capacitor at V = 0 (film: wurtzite Al0.86Sc0.14N (0001), both electrodes: NbN (111) with Nb termination), 8 cation planes thick, ordered alloy with zigzag chains of the rarer cation, rock-salt NbN strained to fit the film, abrupt single-domain model, planes counted from the interface that the polarization points away from
functional: r²SCAN+rVV10
remark: not checked against measurements
PDOS of cation plane 7 at the Fermi level: 0.0053 per eV per cation
PDOS of cation plane 8 at the Fermi level: 0.024 per eV per cation

wurtzite AlN(0001) film sandwiched between two W(110) electrodes under short-circuit boundary conditions, 8 cation planes thick, bcc W strained to fit the film, abrupt single-domain model, polarized from bottom to top, with one N vacancy in the layer of cation plane 7 from the bottom, one per 42 Å², neutral cell, planes counted from the interface that the polarization points away from
functional: r²SCAN+rVV10
remark: not checked against measurements
PDOS of cation plane 7 at the Fermi level: 0.0061 per eV per cation
PDOS of cation plane 8 at the Fermi level: 0.021 per eV per cation

zero-bias MIM junction of FE Hf0.5Zr0.5O2(001) (Pca2_1) with Au(110) on both sides, 8 cation planes thick, ordered alloy, fcc Au strained to fit the film, abrupt single-domain model, polarization counted from cubic fluorite, planes counted from the interface that the polarization points away from
functional: r²SCAN+rVV10
remark: not checked against measurements; the electrode is strained by up to 6.0%; an electrode reconstructed
PDOS of cation plane 7 at the Fermi level: 0.0021 per eV per cation
PDOS of cation plane 8 at the Fermi level: 0.040 per eV per cation

short-circuited TiN(111)/Pca2_1-Hf0.5Zr0.5O2(001)/TiN(111) heterostructure with each electrode terminated by its Ti plane, 8 cation planes thick, ordered alloy, rock-salt TiN strained to fit the film, abrupt single-domain model, polarization counted from cubic fluorite, polarized from bottom to top, with one added H atom between cation planes 7 and 8 from the bottom, one per 79 Å², neutral cell, planes counted from the interface that the polarization points away from
functional: r²SCAN+rVV10
remark: not checked against measurements; the film became distorted at an interface
PDOS of cation plane 7 at the Fermi level: 0.037 per eV per cation
PDOS of cation plane 8 at the Fermi level: 0.27 per eV per cation